First-principles data

| Crystal | Symmetry | Theory | Result |
|---|---|---|---|
| W3O8 | Pbam | r²SCAN+U | first moment of the normalized phonon density of states 386 cm-1; Debye characteristic temperature from the first moment of the phonon spectrum 740 K; largest gap in the phonon spectrum 14 cm-1; zero-point energy correction 71.8 meV/atom; isochoric specific heat capacity (298 K) 0.298 J g⁻¹ K⁻¹ |
| CuZn₂AlSe₄ | I-42m | r²SCAN | refractive index n⊥ for polarisation normal to c 2.595; refractive index for light polarized along the c axis 2.590 |